{"formula": "BeHg2Cd2S5", "sg": "Imm2", "xc": "hybrid DFT (HSE06)", "density [g/cm³]": 5.728, "mean distance to the nearest neighbour [Å]": 2.440, "lattice constant a [Å]": 3.959, "lattice constant b [Å]": 3.963, "lattice constant c [Å]": 29.39, "mean distance from the Be site to its 4 nearest neighbours [Å]": 2.226}
{"formula": "CsC2N2Br", "sg": "R-3m", "xc": "DFT-PBEsol", "density [g/cm³]": 2.208, "mean distance to the nearest neighbour [Å]": 1.663, "lattice constant a [Å]": 4.940, "lattice constant c [Å]": 28.27, "mean distance from the Cs site to its 6 nearest neighbours [Å]": 3.196}